DFT results

1. RhAl (Pm-3m, No. 221), magnesium dopant on a rhodium site: PBEsol + defect scattering theory (remark: not checked against measurements) specific residual resistivity (dilute limit) 7.76 μΩ cm per at.%
2. gas-phase dissociative ionization e⁻ + SnCl2(OMe) → SnCl(OMe) + Cl⁺ + 2 e⁻: B2GP-PLYP-D3(BJ)//ωB97X-D3(BJ) (remark: not checked against measurements) thermochemical threshold at 0 K 14.57 eV
3. tetragonal SrTiO3 (I4/mcm, No. 140), vacancy on the titanium sublattice, charge -3, spin 1/2, about C1 symmetry, nucleus: Ti with 6 O at 1.86 to 2.06 Å, 1.94 Å from the atom with the most spin: HSE06 hybrid DFT (remark: this charge is never the stable one; some of the distortion may be the host's own) principal value of A(⁴⁷Ti) with the smallest magnitude 3.03 MHz, intermediate-magnitude principal value of the ⁴⁷Ti hyperfine tensor 4.08 MHz, largest-magnitude principal value of the ⁴⁷Ti hyperfine tensor 4.79 MHz, core-polarization (CP) term of the ⁴⁷Ti contact hyperfine interaction -1.94 MHz
4. RuSi (Pm-3m, No. 221), jump of one matrix ruthenium atom into an adjacent vacant ruthenium site, 2.91 Å jump with fractional vector 1, 0, 0: RPBE (remark: not checked against measurements) activation barrier for the jump 3.62 eV
5. O(2×1)/Mo(110) with threefold-hollow adsorption at θ_O = 0.5, O atom (bonded to Mo, and to 2 Mo of the surface) of intact adsorbed MoO2Cl2, coverage 0.89 per nm²: r2SCAN on r2SCAN+rVV10 geometries (remark: partly dissociated, with a bond stretched by over 18%) net Bader charge of the oxygen atom in the ground state -0.97 e, Bader charge on core-ionised O, counting the hole's positive charge -0.69 e, adsorbate's uptake of Bader electrons in response to core ionisation (overstates the charge transfer) 0.79
6. amorphous-phase Ga2O3, Ga atom (bonded to 5 O; to 4 O without the defect; 3.35 Å from the defect) at an O vacancy (charge +2; the missing O was bonded to 3 Ga; nearest metals Ga at 2.3 Å, Ga at 2.4 Å, Ga at 2.7 Å, Ga at 3.0 Å and Ga at 3.3 Å): r2SCAN meta-GGA (remark: not checked against measurements; a learned potential made the glass; without the cell's charged background, about 0.2 eV higher per unit of positive charge; with the core hole its sign may differ) initial-state Ga 1s binding energy relative to the average for gallium in the defect-free film 0.23 eV, ΔEB(Ga 1s, initial state) with respect to the same site in the defect-free cell 0.39 eV
7. IrO(OH) + OH dissociation channel of the isolated IrO(OH)2 molecule: r2SCAN-D4//ωB97X-D3(BJ) (remark: not checked against measurements) dissociation energy at 0 K 3.23 eV
8. the gas-phase ion-pair formation e⁻ + MoF4 → MoF3⁺ + F⁻ + e⁻: PBE0-D3(BJ)//ωB97X-D3(BJ) (remark: not checked against measurements) thermochemical threshold at 0 K 10.75 eV
9. Al(CH3)2Cl adsorbate on the Al termination of θ-CuAl2(001) with an existing copper adlayer of 21.9 atoms nm⁻², 1.46 nm² cell: r2SCAN+rVV10//rev-vdW-DF2 (remark: the same calculation in rev-vdW-DF2 missed its lab check on clean surfaces; the surface itself rearranges; the layer rearranges into a lower form than its reference; an adsorbed state may be short-lived; it may split as it lands; the layer has a lower arrangement that the search missed; the layer is metastable) binding energy to the surface (negative if bound) -2.43 eV, ΔE_ads relative to the clean surface (positive = weaker adsorption) -0.99 eV
10. amorphous In-Ga-Zn-O (In:Ga:Zn = 1:3:2), O atom (bonded to 2 Ga and 1 Zn; 2.86 Å from the defect) at interstitial H (charge +1; as a hydroxyl; nearest metals Ga at 2.5 Å, In at 2.6 Å, Zn at 2.7 Å, Ga at 2.9 Å and Ga at 3.3 Å): r2SCAN meta-GGA (remark: not checked against measurements; a learned potential made the glass; without the cell's charged background, about 0.2 eV higher per unit of positive charge; with the core hole its sign may differ) initial-state O 1s binding energy relative to the average for oxygen in the defect-free film 0.28 eV, ΔEB(O 1s, initial state) with respect to the same site in the defect-free cell 0.07 eV
11. decomposition of surface-bound C2H5 to surface-bound C2H4 and hydrogen adatom on W(110): RPBE//rev-vdW-DF2 reaction barrier measured from the adsorbed reactant 0.31 eV
12. gaseous Fe(tBu-amd)2, from the crystal with space group Aea2, 2 formula units per primitive cell: r2SCAN on an unrelaxed geometry taken from a crystal energy of the S = 1 state relative to the S = 2 state 84 kJ/mol, energy of the S = 0 state relative to the S = 2 state 234 kJ/mol
13. vacuum-separated HfO2 (011) slab containing 7 cation planes and constructed from the nonpolar orthorhombic structure (space group Pbcn), indexed on a 4.9 × 5.7 × 5.2 Å cell, bare: one-shot HSE06 on r2SCAN+rVV10 orbitals and geometries (remark: not checked against measurements) surface energy σ (mean of both faces) 1.70 J m-2, total energy relative to the bulk m-phase (P21/c) 640.2 meV per cation, total energy of the corresponding bulk phase relative to the bulk m-phase (P21/c) 65.4 meV per cation
14. amorphous Al2O3 film surface with an areal OH density of 7.2/nm², reaction [C3H7O]* + Mo(CO)6 → [C3H7O]Mo(CO)5* + CO at a full inhibitor layer of isopropanol (bound by iPrOH + OH* → C3H7O* + H2O; 3.6 per nm²), less one molecule per cell,, 1.11 nm² cell, gas at 10 Pa: transition-state theory on r2SCAN+rVV10 (remark: not checked against measurements; one patch of a glass that a learned potential made; the slab has a lower form; with estimated vibrations) log10(r_net / s⁻¹) per site at 150 °C, competing reactions neglected -9.3, log10(r_net / s⁻¹) per site at 250 °C, competing reactions neglected -7.6, log10(r_net / s⁻¹) per site at 350 °C, competing reactions neglected -6.4
15. amorphous oxide of Ga and Zn in the atomic ratio 2:1, Zn atom (bonded to 3 O and 1 H; to 4 O without the defect; 1.69 Å from the defect) at an O vacancy holding one H (charge -1; as H on metal; the missing O was bonded to 2 Ga and 1 Zn; nearest metals Ga at 1.3 Å, Ga at 2.0 Å, Zn at 2.1 Å, Ga at 3.1 Å and Ga at 3.3 Å): r2SCAN meta-GGA (remark: not checked against measurements; a learned potential made the glass; metals trap two of the electrons, and in HSE06 such forms are almost never as stable as charge +1; without the cell's charged background, about 0.2 eV higher per unit of positive charge; with the core hole its sign may differ) initial-state Zn 1s binding energy relative to the average for zinc in the defect-free film 0.82 eV, ΔEB(Zn 1s, initial state) with respect to the same site in the defect-free cell 0.52 eV
16. alpha-quartz SiO2 (P3_221, No. 154), complex formed by a tin dopant on a silicon site and a nitrogen dopant on an oxygen site, charge 0, spin 1/2, about C1 symmetry, nucleus: O with 2 Si at 1.60 Å, 2.64 Å from the atom with the most spin: DD-PBE0 on HSE06 geometries ¹⁷O Fermi contact term -3.37 MHz, uniaxial hyperfine constant b of the oxygen-17 nucleus (A∥ = a + 2b) -1.27 MHz, ¹⁷O nuclear quadrupole coupling e²Qq/h -5.26 MHz, net unpaired spin inside the atomic Voronoi polyhedron 0.005 electrons
17. reaction Ru(CH2CHCH2)2(cod)(g) + 39/2 O2(g) → Ru(s) + 14 CO2(g) + 11 H2O(g), cod: 1,5-cyclooctadiene: optB88-vdW//rev-vdW-DF2 (remark: this method missed its lab check, putting depositions too far uphill) reaction energy (electronic) -81.30 eV, Gibbs reaction energy at 200 °C, all gases at 1 bar each -83.97 eV, Gibbs reaction energy at 300 °C, all gases at 1 bar each -84.61 eV, Gibbs reaction energy at 400 °C, all gases at 1 bar each -85.27 eV
18. SrGaSn (P6_3/mmc, No. 194), r2SCAN structure: r2SCAN meta-GGA Sharvin conductance per unit area through the (0001) plane 0.139 ×10¹⁵ S/m², Sharvin conductance per unit area through the (10-10) plane 0.0878 ×10¹⁵ S/m², Sharvin conductance per unit area through the (11-20) plane 0.0875 ×10¹⁵ S/m², Sharvin conductance per unit area through the (10-11) plane 0.0922 ×10¹⁵ S/m²
19. 4H-SiC, complex formed by a vacancy on the carbon sublattice and a phosphorus dopant on a carbon site, 4H polytype, charge +2, spin 1/2, on the quasi-cubic site of C and the quasi-cubic site of C, about C1 symmetry, nucleus: Si with 3 C at 1.87 to 1.91 Å and 1 Si at 2.63 Å, 3.31 Å from the atom with the most spin: r2SCAN on HSE06 geometries (remark: the isotropic part lacks core polarization) ²⁹Si isotropic hyperfine coupling constant -31.2 MHz, b(²⁹Si) (A∥ = a + 2b) -8.69 MHz
20. (Ga,Sc):ZrO2, tetragonal P42/nmc, 6.25% Ga plus 6.25% Sc cation-site substitution with compensating vacancies on 3.12% of O sites, stress-free, one quasi-random Zr28Ga2Sc2O62 cell: r2SCAN meta-GGA (remark: not checked against measurements) calculated Eg (counting any defect levels) 4.33 eV
21. aluminum on the boron site in freestanding monolayer h-BN: HSE06 hybrid DFT (remark: such values missed their lab check) (0/-1) thermodynamic transition level above the valence band edge 4.69 eV, Fermi-level position of the 0/-1 charge-state transition, with the vacuum level as zero -1.88 eV
22. Zr-substitutional Ta in freestanding ML 1T-ZrSe2: HSE06 hybrid DFT (remark: a lower bound, as the guest's own compounds aren't counted; not checked against measurements) defect formation energy in the neutral charge state, Zr-rich limit, bulk bcc Ta as the Ta reservoir 2.37 eV, defect formation energy in the neutral charge state, Se-rich limit, bulk bcc Ta as the Ta reservoir -2.34 eV
23. interstitial Al in a-SiCN:H with 21 at.% H, charge 0, mean over cells' lowest sites: r2SCAN+rVV10 on r2SCAN geometries (remark: not checked against measurements; the glass is a bond-switching model; the guest binds to a flaw of the glass in some cells; an electronic state is unsure) formation energy in the Al-rich limit (bulk Al reference) -2.28 eV, solution energy referenced to the isolated Al atom -6.02 eV
24. PtSi (Pnma, No. 62), O atoms dispersed at random in the lattice interstices, 12.0 per 100 lattice sites: r2SCAN on PBEsol geometries (remark: the perfect host distorts too; the lattice partly rebuilt itself on relaxing; a cell changed shape, which a film might not allow; not fully relaxed) approximate Si share of the projected DOS at the Fermi level 20 %, approximate Pt share of the projected DOS at the Fermi level 75 %, approximate O share of the projected DOS at the Fermi level 4 %
25. bare amorphous InGaZnO4, C atom (in C5H5; bonded to H and 2 C; one of 4 alike) of reacted MgCp2 (split into C5H5Mg (on O and Zn) and C5H5 (on In)), coverage 0.86 per nm²: r2SCAN ΔSCF on r2SCAN+rVV10 geometries (remark: not checked against measurements; one small patch, and a learned potential made the glass; other products may be lower) shift in carbon 1s binding energy from that of carbon bonded to H, 2 C and Mg in gaseous bis(cyclopentadienyl)magnesium -0.61 eV, initial-state part of the C 1s shift (relative to C bonded to H, 2 C and Mg in gaseous MgCp2) 0.57 eV, final-state (screening) part of the C 1s shift (relative to C bonded to H, 2 C and Mg in gaseous MgCp2) -1.18 eV
26. the reaction Co(CH3NC(CH2)NCH3)* → Co* + CH3NC(CH2)NCH3* on Si-terminated CoSi2(111): harmonic transition-state theory on RPBE//rev-vdW-DF2 (remark: no saddle was found on the path) log10(kf/s⁻¹) at 200 °C 12.0, log10(kf/s⁻¹) at 300 °C 12.3, log10(kf/s⁻¹) at 400 °C 12.5, log₁₀(k_−1/s⁻¹), reverse step, per site with θ = 1 for each reacting adsorbate, T = 300 °C 8.6
27. gaseous GaMe2(NC4H8)⁻, doublet, anion of: dimethyl(pyrrolidino)gallium: ωB97X-D3(BJ) (remark: the ion is at best metastable) vibrational zero-point energy 5.135 eV
28. electron-impact cracking of SiCl3(NSi2H6) gas to SiCl3⁺ + NSi2H6 + 2e⁻: r2SCAN-D4//ωB97X-D3(BJ) (remark: not checked against measurements) thermochemical threshold at 0 K 12.53 eV
29. amorphous oxide of In and Ga in the atomic ratio 1:1, O atom (bonded to 3 In and 1 Ga; to 2 In and 1 Ga without the defect; 3.25 Å from the defect) at interstitial H (charge -1; as a hydroxyl; nearest metals In at 2.6 Å, In at 2.7 Å, Ga at 2.8 Å, In at 2.8 Å and In at 3.0 Å): r2SCAN meta-GGA (remark: not checked against measurements; a learned potential made the glass; the structure isn't a minimum in HSE06; metals trap two of the electrons, and in HSE06 such forms are almost never as stable as charge +1; includes a lasting rearrangement of the glass; without the cell's charged background, about 0.2 eV higher per unit of positive charge; with the core hole its sign may differ) initial-state O 1s binding energy relative to the average for oxygen in the defect-free film -0.17 eV, ΔEB(O 1s, initial state) with respect to the same site in the defect-free cell 0.12 eV
30. W(NtBu)2(NMe2)2 adsorbed on Si(111), with one H on each top Si atom, coverage 0.65 per nm², intact: HSE06-D3//r2SCAN+rVV10 (remark: not checked against measurements) ΔE_ads (negative means binding) -0.76 eV
31. B at the coincidence interface of Ru(0001) with O-terminated α-quartz SiO2(0001), one solute atom per 0.82 nm², matched at 13:4 surface cells, rotated by 13.9°, SiO2 strained by -0.9% and -0.9%: RPBE (remark: the same calculation in r2SCAN missed its lab check; an idealized interface, with no sites tried inside the SiO2; the fracture surfaces are metastable; the bare oxygen-rich face may have a lower form) Rice-Wang ΔW_sep per solute, solute retained on the cleaved Ru surface (< 0 embrittling) 1.61 eV
32. amorphous In-Zn oxide (In:Zn = 5:1), In atom (bonded to 6 O; 3.79 Å from the defect) at an O vacancy holding two H (charge 0; as two H on metals; the missing O was bonded to 3 In; nearest metals In at 2.0 Å, In at 2.1 Å, In at 2.3 Å, In at 2.8 Å and In at 3.3 Å): LAK on r2SCAN geometries (remark: such values missed their lab check, which had only other elements; a learned potential made the glass) nuclear quadrupole interaction constant C_Q(¹¹⁵In) 205 MHz